{"compound": "underdense amorphous InGaZnO₄ of density 5.24 g/cm³", "system": "O atom (bonded to 1 Ga and 3 Zn at 1.90 to 2.02 Å), non-defective cell, melt-quench realization 5", "method": "HSE06 on r²SCAN geometries", "remark": "such values missed their lab check; a learned potential made the glass", "¹⁷O NMR quadrupolar coupling parameter C_Q [MHz]": 2.41}